Formula	Space group	Method	Calculated band gap [eV]	measured
Mg4Pd5Sb4	P-4m2	r2SCAN+rVV10	0.00	-
Sb2O3	Fd-3m	HSE06	4.12	band gap = 4.2 eV (senarmontite)
ZnTe	P42/mnm	HSE06	2.41	ZnTe (phase not stated): band gap = 2.26 eV (300 K, direct; zincblende and wurtzite not distinguished)
Mg27Cd8SiTe36	P-4m2	HSEsol	1.40	-
KAs	P212121	HSE06	1.33	-
LiBiF6	P-1	HSE06+D3	4.09	-
KNa4CuP2	R-3m	r2SCAN	1.14	-
Ba4Zn5As4O3	Pmna	HSE06	0.90	-
LiBS2	Pna21	HSE06	4.39	-
CdGaON	Pca21	DD-r2SCANH with spin-orbit coupling	1.99	-
CdMn2FeTe4	I-42m	HSE06	2.37	-
HfOS	P213	GW (G0W0 from r2SCAN)	4.36	-
LiAlSiTeSe3	P1	HSE06	2.95	-
Ca12Hf5GeO24	P2/m	HSE06	4.92	-
Cs3Li2MgPSeS	P4/nmm	HSE06	2.14	-
Cu2BeSnS4	I-42m	DD-r2SCANH with spin-orbit coupling	1.05	-